Computed values

compound; symmetry; case; method; remark; result
monoclinic hafnia; No. 14; C-on-O substitution, on the O site with 3 Hf neighbours at a mean 2.08 Å, net spin 0 μB at charge +6 and 1 μB at charge +5; DD-r²SCAN; "it has rearranged away from the named sites; one charge is never the lowest (negative U); an unsure charge correction; the host also self-traps holes; such barriers missed their lab check, and real ones can be far lower"; "classical hole capture barrier at charge +5 from the configuration coordinate diagram 0.09 eV; nonradiative hole capture barrier in the Marcus approximation, charge state +5 before capture 0.13 eV"
wurtzite gallium(III) nitride; -; Ta-on-Ga substitution, net spin 0 μB at charge +2 and 1 μB at charge +1; HSE; such barriers missed their lab check, and real ones can be far lower; "electron capture barrier Eb (classical, CCD, initial charge state q = +2) 0.06 eV; classical hole capture barrier at charge +1 from the configuration coordinate diagram 1.99 eV"
4H-silicon carbide; -; C-site vacancy, on the quasi-cubic site of C, net spin 1 μB at charge -1 and 0 μB at charge -2; HISS; "one charge is never the lowest (negative U); this level is far from its measurements; such barriers missed their lab check, and real ones can be far lower"; "electron capture barrier Eb (classical, CCD, initial charge state q = -1) 0.03 eV; Marcus activation energy for electron capture by the defect in charge state -1 0.01 eV; nonradiative hole capture barrier in the Marcus approximation, charge state -2 before capture 1.71 eV"
beta-silicon nitride; -; Zn-on-Si substitution, net spin 2 μB at charge 0 and 1 μB at charge -1; DD-r²SCAN; "from an extrapolated curve; such barriers missed their lab check, and real ones can be far lower"; "classical hole capture barrier at charge -1 from the configuration coordinate diagram 0.10 eV; nonradiative hole capture barrier in the Marcus approximation, charge state -1 before capture 0.05 eV"